Simulation summary

Formula, Space group, Method, Electron density of states mass [m_e], Effective density of conduction states at 300 K [per cm³], Distance to the next conduction band of its spin [eV], Distance to the conduction bottom of the other spin [eV], Hole mass [m_e], Hole density of states mass [m_e]
EuAg2Te2, P-3m1, r²SCAN+rVV10, 0.058, 3.5e+17, 0.75, 0.17, 1.3, 1.6